Computed values

Task: estimate the r²SCAN+rVV10 result for a W atom (in C4O4W; bonded to 4 C, and to O and 2 Ir of the surface) of reacted W(CO)6 (split into C4O4W (on Ir and O) and 2 × CO (on Ir)) on Ir(111), with a quarter layer of O in fcc hollows (2×2) (coverage 0.98 per nm²) (remark: other products may be lower).
Answer: length of the shortest tungsten–carbon bond 2.00 Å, W-C bond length (max) 2.15 Å, W–O bond length to the surface 2.26 Å, minimum W–Ir bond distance to the substrate 2.57 Å, max. W-Ir bond length (adsorbate-substrate) 2.95 Å and height along the surface normal, measured from the adsorbate-free slab's topmost heavy atom 1.1 Å